With TM, we obtain for TaRhCu4 (F-43m) an energy of formation of -0.1 eV per atom.

With r2SCAN, we obtain for BaNbSbO6 (Cm, monoclinic) an energy of formation of -2.5 eV per atom.

Calculations on L10 ZnPt (P4/mmm, tetragonal) with r²SCAN-L yield an energy of formation of -0.6 eV per atom.

Calculations on Ag4SSe (P4mm, tetragonal) with LDA yield an energy of formation of 0.0 eV per atom.

Calculations on W5MoN6 (P-6m2, hexagonal) with BEEF-vdW yield an energy of formation of 0.0 eV per atom.

With r2SCAN, we obtain for Ge2O3 (R-3) (remark: doubtful: it includes the strain energy of another functional's geometry) an energy of formation of -1.6 eV per atom.

With PET-OMat-S (machine-learned potential), we obtain for MgRuZn (Imma, orthorhombic) an energy of formation of -0.1 eV per atom.

Calculations on In2Al5As5Bi2 (R3m, rhombohedral) with PET-MAD-S 1.6 (machine-learned potential) yield an energy of formation of -0.3 eV per atom.

With TPSS, we obtain for Nb3Pd (Cmmm) an energy of formation of -0.2 eV per atom.

Calculations on Zn3Se2S (Cmc21) with SOGGA11 yield an energy of formation of -0.6 eV per atom.

Calculations on Mg4RhCd (P4/mmm, tetragonal) with HSE06 yield an energy of formation of -0.3 eV per atom.

With r2SCAN, we obtain for YSc2Al2N5 (I4/mmm, tetragonal) an energy of formation of -1.6 eV per atom.

With BLYP, we obtain for Cd3ZnS4 (R3m, rhombohedral) (remark: doubtful: it includes the strain energy of another functional's geometry) an energy of formation of -0.7 eV per atom.

Calculations on Pt3Pd6TlCd2 (C2/m, monoclinic) with r2SCAN yield an energy of formation of -0.2 eV per atom.

Calculations on BaPdP (P-6m2) with r²SCAN+rVV10 yield an energy of formation of -1.1 eV per atom.

With MACE-MPA-0 (machine-learned potential), we obtain for Y3AlIn2O9 (Cc) an energy of formation of -3.0 eV per atom.

Calculations on Pb3MgSe4 (R-3m) with r2SCAN yield an energy of formation of -0.8 eV per atom.

With HSE06, we obtain for TiTaSb (I4/mmm) an energy of formation of -0.4 eV per atom.

With rSCAN, we obtain for ScAu3Al2 (P4/mmm, tetragonal) (remark: doubtful: it includes the strain energy of another functional's geometry) an energy of formation of -0.5 eV per atom.

With LDA, we obtain for Ti3MoWAl (I4/mmm) (remark: doubtful: it includes the strain energy of another functional's geometry) an energy of formation of -0.2 eV per atom.

Calculations on C2GeSi7 (R3m) with r2SCAN yield an energy of formation of 0.3 eV per atom.

Calculations on Mg2Pd3Si (R-3m) with r2SCAN yield an energy of formation of -0.7 eV per atom.

Calculations on TaAg2Al3 (P4mm, tetragonal) with HSE06 (remark: doubtful: it includes the strain energy of another functional's geometry) yield an energy of formation of 0.0 eV per atom.

With optB88-vdW, we obtain for TiNbNi2Zn2 (P-3m1) (remark: doubtful: it includes the strain energy of another functional's geometry) an energy of formation of -0.3 eV per atom.